{"formula": "amorphous SiO2 film surface with an areal OH density of 4.1/nm²", "case": "reaction Mo(CO)6 → Mo(CO)5* + CO at a full inhibitor layer of butanoic acid (bound by nPrCOOH + OH* → C4H7O2* + H2O; 3.4 per nm²), less one molecule per cell,, 1.45 nm² surface unit cell, gas-phase pressure of 10 Pa", "xc": "transition-state theory on HSE06-D3(BJ)//r2SCAN+rVV10", "remark": "not checked against measurements; one patch of a glass that a learned potential made; the slab has a lower form; with estimated vibrations", "log10 of the site-normalized net reaction rate in s⁻¹ at 150 °C, with competing channels neglected": -8.2, "log10 of the site-normalized net reaction rate in s⁻¹ at 250 °C, with competing channels neglected": -6.7, "log10 of the site-normalized net reaction rate in s⁻¹ at 350 °C, with competing channels neglected": -5.7}